compound, space group, case, theory, remark, result
AuTlBr4, C2/m, -, DFT (LDA), doubtful: it includes the strain energy of another functional's geometry, formation energy from the elements -0.61 eV atom⁻¹
LiBaGaP2, C2/m, "(001)-oriented surface, 8.3 Å thin film", vdW-DF-C09, doubtful: it includes the strain energy of another functional's geometry, surface energy γ 0.72 J/m²
ordered La2AsTe0.5S0.5, Imma, "(110)-oriented surface, 6.1 Å thin film", DFT-r2SCAN, -, surface energy γ 0.59 J/m²
Pd5Ni, R32, "(10-10) surface, 6.7 Å film", DFT-r2SCAN, -, average nearest-neighbor distance 2.571 Å; vertical distance between the film's topmost and bottommost nuclei 5.426 Å; shortest interatomic contact 2.448 Å
TaSn3S7Se, P3m1, "point defect Sb_Ta, site fraction 1/4", r²SCAN+D3(BJ), -, substitution energy 1.84 eV
Zr3Cu4Al2, C2/m, "(100)-oriented surface, 8.7 Å thin film", DFT-PBEsol, -, average DOS within approximately ±0.2 eV of the Fermi level 0.751 states/eV per atom
Pt2B, P6_3/mmc, "point defect Mg_Pt, site fraction 1/16", optB88-vdW, -, average DOS within approximately ±0.4 eV of the Fermi level 0.420 states/eV per atom
YNiZn4, P-6m2, "Li substituting for Zn (6-fold site), 1 in 24", DFT-r2SCAN, -, "unit-cell parameter a 5.123 Å; c-axis lattice parameter 4.154 Å; ⟨dNN⟩ (dopant site, 6-fold coordination) 2.552 Å; lattice volume change on a per-atom basis -0.070 %"